Simulation summary

When the Bi_P defect in In₄AsP₃ (space group P4̄3m, no. 215) (an ordered alloy) is calculated with DD-RSH-CAM, the only stable charge state is 0.00 e.
We ran r²SCAN+rVV10 with HSE06 band edges on the Ba_Pb defect in clausthalite (lead selenide) (remark: this method missed its lab check) and found that its only stable charge state is 0.00 e.
When the Co_Mg defect in MgZn₇Se₈ (space group F4̄3m, no. 216) (an ordered alloy) is calculated with DD-RSH-CAM (remark: this method missed its lab check), the only stable charge state is 0.00 e.
When the Gd_Ga defect in zinc blende gallium antimonide is calculated with r²SCAN+rVV10 with HSE06 band edges, the only stable charge state is 0.00 e.
We ran DD-RSH-CAM on Gd on Al's site in Ga7AlAs8 (space group F-43m) (an ordered alloy) and found that its only stable charge state is 0.00 e.
We ran r²SCAN with HSE06 band edges on the B_Ga defect in GaAl₃P₄ (space group P4̄3m, no. 215) (an ordered alloy) and found that its only stable charge state is 0.00 e.
When the B_Ga defect in luzonite-type Ga₃AlAs₄ (an ordered alloy) is calculated with r²SCAN with HSE06 band edges, the only stable charge state is 0.00 e.
When the Ga_Al defect in Al₄Sb₃As (space group P4̄3m, no. 215) (an ordered alloy) is calculated with HSE06 hybrid DFT, the only stable charge state is 0.00 e.
We ran r²SCAN+rVV10 with HSE06 band edges on interstitial Ar in BiSbTe3 (space group P2/m) (an ordered alloy) (remark: a lower state may be missing; this method missed its lab check) and found that its only stable charge state is 0.00 e.
We ran r²SCAN+rVV10 with HSE06 band edges on the In_Al defect in GaAlSb₂ (space group P4̄m2, no. 115) (an ordered alloy) and found that its only stable charge state is 0.00 e.
We ran r²SCAN+rVV10 with HSE06 band edges on the Si_Ge defect in Ge₄Se₃S (space group P1̄, no. 2) (an ordered alloy, on the 2i site with 1 S + 2 Se neighbours at a mean 2.53 Å) and found that its only stable charge state is 0.00 e.
We ran r²SCAN+rVV10 with HSE06 band edges on the Se_Te defect in α-antimony telluride (on the 3a site with 6 Sb neighbours at a mean 3.17 Å) (remark: this method missed its lab check) and found that its only stable charge state is 0.00 e.
We ran DD-RSH-CAM on the S_Te defect in Bi₃SbTe₆ (space group R3̄m, no. 166) (an ordered alloy, on the 6c site with 3 Bi neighbours at a mean 3.07 Å) (remark: this method missed its lab check) and found that its only stable charge state is 0.00 e.
When the Naᵢ defect in rhombohedral barium titanate is calculated with r²SCAN with HSE06 band edges (remark: a lower state may be missing; a further charge may be stable), the only stable charge state is 1 e.
We ran DD-RSH-CAM on the In_Al defect in Al₈SbAs₇ (space group F4̄3m, no. 216) (an ordered alloy, on the 16e site with 4 As neighbours at a mean 2.48 Å) and found that its only stable charge state is 0.00 e.
When the Liᵢ defect in arsenic triselenide (space group C2/m, no. 12) is calculated with HSE06 hybrid DFT (remark: the carriers may be the host's own; a lower state may be missing; a further charge may be stable; this method missed its lab check), the only stable charge state is 1 e.
We ran HSE06 hybrid DFT on the Arᵢ defect in 3R-molybdenum disulfide (space group R3m, no. 160) (remark: a lower state may be missing; this method missed its lab check) and found that its only stable charge state is 0.00 e.
We ran r²SCAN with HSE06 band edges on Sb on P's site in Ga3AlP4 (space group P-43m) (an ordered alloy) and found that its only stable charge state is 0.00 e.